Formula & Symmetry & Case & Method & Remark & Result \\
\hline
Tl2Ti2O7 & C2/m & with the lattice vectors of In2Ti2O7 & mBJ & - & computed lowest direct band-gap energy E_dir 3.698 eV \\
PtTlSe & C2/m & - & OFR2 & doubtful: it includes the strain energy of another functional's geometry & E_f -0.35 eV/atom \\
NaAgI6 & P-1 & ε_biax = +1.5% in the (001) plane, all other strains zero & LC-ωPBE & doubtful: it relaxed to a cell whose proportions differ from the given one's by over 8% & computed band gap E_g 5.46 eV \\
Rb3ClBr2 & P-3m1 & - & r2SCAN & - & volume per atom 39.7 Å^3/atom \\
Ga7AlTeSe7 & P3m1 & - & GW (G0W0 from r2SCAN) & - & computed lowest direct band-gap energy E_dir 1.892 eV \\
InAl3N3As & P3m1 & - & vdW-DF & - & DOS near E_F (about ±0.2 eV) 0.114 states/eV per atom \\
Ca5Bi2O2 & P4/mmm & biaxially strained by +2.4% in the (001) plane & PBEsol+D3 & - & strain energy 11.15 meV/atom; mean in-plane stress σ_∥ (positive = tensile) 3.079 GPa \\
WMo2Ni & P4/mmm & - & PBEsol & - & compression modulus 274 GPa \\